{"formula": "Cs2MoF6", "sg": "P-3m1", "xc": "hybrid DFT (HSE06)", "remark": "doubtful: the cell's symmetry or starting geometry may have kept it from a lower structure", "calculated largest energy gap near the Fermi level [eV]": 4.129, "calculated occupied-unoccupied gap [eV]": 2.246}
{"formula": "Sb2S3", "sg": "P21/m", "case": "sheet, thickness 1 layer", "xc": "DFT (LDA)", "ionization potential (IP) [eV]": 5.21}
{"formula": "Mn3Ge", "sg": "P63/mmc", "xc": "DFT-PBEsol", "unit cell dimension a [Å]": 5.084, "c [Å]": 4.104, "experiment": "a = 5.347 Å (D0_19, composition Mn3.4Ge)"}
{"formula": "La6GeTe3S2", "sg": "C2/m", "case": "(010) surface, 12.9 Å film", "xc": "hybrid DFT (HSE06)", "E_vac − E_F [eV]": 2.44}
{"formula": "MnAl", "case": "(100) film, ≈8-Å-thick layer with the outermost Al substituted by In, indices in the ordered crystal's lattice basis", "xc": "DFT (LDA)", "average DOS within approximately ±0.2 eV of the Fermi level [states/eV per atom]": 0.751, "spin polarisation of the electronic states near the Fermi level [%]": -9.80, "largest on-site spin moment [μB]": 2.283}
{"formula": "TiSnPtS6", "sg": "Cm", "case": "sheet, 1 layer", "xc": "rVV10", "remark": "doubtful", "electron band mass [m₀]": 1.99}
{"formula": "Cr2NbMoN4", "sg": "P3m1", "xc": "vdW-DF2", "average DOS within approximately ±0.4 eV of the Fermi level [states/eV per atom]": 0.556}
{"formula": "K3InBr4", "sg": "I4/mmm", "case": "neutral Br vacancy (next to 1 In and 5 K), 32-atom cell", "xc": "DFT (LDA)", "net spin magnetic moment per cell [μB]": 1, "largest on-site spin moment [μB]": 0.476}
{"formula": "CaPt3Si", "sg": "I4mm", "case": "(100) surface, 8.0 Å film", "xc": "SevenNet-l3i5 (machine-learned potential)", "surface energy γ [J m⁻²]": 1.30}
{"formula": "ordered Ga2Si0.25Ge0.75O", "sg": "C2", "xc": "DFT (r2SCAN)", "calculated E_g [eV]": 0.00}
{"formula": "Sc3PdAl3Si2(10-10) slab", "sg": "P-62m", "case": "11.4 Å thick", "xc": "r2SCAN+D3(BJ)", "average DOS within approximately ±0.2 eV of the Fermi level [states/eV per atom]": 0.275}
{"formula": "Ti3Sn", "sg": "Pm-3m", "case": "Sc dopant on a Ti site (Sc_Ti), site fraction 1/24", "xc": "DFT-PBEsol", "average DOS within approximately ±0.4 eV of the Fermi level [states/eV per atom]": 1.436}
{"formula": "GaB4P4Sb", "sg": "I-4", "case": "neutral vacancy on the Sb sublattice (V_Sb), pure-element reservoirs, 40-atom supercell", "xc": "DFT-PBEsol", "energy of formation [eV]": 4.00}
{"formula": "PdRhSe3", "sg": "R-3", "case": "(10-10) surface, 3.7 Å film", "xc": "DFT (r2SCAN)", "ionization potential (IP) [eV]": 5.16}
{"formula": "KCrO2", "sg": "P63/mmc", "case": "(11-20) surface, 4.6 Å film", "xc": "hybrid DFT (HSE06)", "remark": "not the ground state", "total magnetic moment per atom [μ_B/atom]": 0.75}
{"formula": "Ti4Co3Ni", "sg": "Amm2", "xc": "r2SCAN+rVV10", "V/N [A^3/atom]": 13.0}
{"formula": "Hf2PdNi3Al2", "sg": "P3m1", "xc": "r2SCAN+rVV10", "V/N [A^3/atom]": 14.8}
{"formula": "ordered Mg0.4Cd0.3Hg0.3S0.2Se0.8", "sg": "Pm", "xc": "M06-SX", "onset energy of strong light absorption (abs. coeff. 10/μm) [eV]": 2.821, "power reflection coefficient at 589 nm [%]": 21.40, "refractive index n (λ = 589 nm)": 2.701, "k at 589 nm": 0.222, "refractive index n (λ = 193 nm)": 2.519, "k at 193 nm": 1.368}
{"formula": "MnAuO3(100) slab", "sg": "P21/m", "case": "4.4 Å thick", "xc": "LDA+U", "remark": "not the ground state", "total magnetic moment per atom [μ_B/atom]": 0.80}
{"formula": "ZrMnFeP2", "sg": "I-4m2", "case": "neutral Mn vacancy, 25-atom cell", "xc": "hybrid DFT (HSE06)", "average DOS within approximately ±0.4 eV of the Fermi level [states/eV per atom]": 0.337}
{"formula": "AlCu", "case": "(010) film, roughly 8 angstroms thick, using the ordered phase's crystallographic axes", "xc": "DFT-PBEsol", "remark": "doubtful", "average DOS within approximately ±0.2 eV of the Fermi level [states/eV per atom]": 0.390}
{"formula": "LiNbO3-type MgTiO3", "sg": "R3c", "case": "Pt dopant on a Ti site (Pt_Ti), site fraction 1/8", "xc": "hybrid DFT (HSE06)", "calculated largest energy gap near the Fermi level [eV]": 3.713, "calculated occupied-unoccupied gap [eV]": 3.713, "experiment": "undoped MgTiO3 (geikielite, R-3): band gap = 3.7 eV"}
{"formula": "Ni3GeTe2", "sg": "P63/mmc", "xc": "r2SCAN+rVV10", "V/N [A^3/atom]": 18.0}
{"formula": "ordered HfAs0.5P0.5(10-10) slab", "sg": "R-3m", "case": "4.3 Å thick", "xc": "DFT-PBEsol", "E_vac − E_F [eV]": 4.18}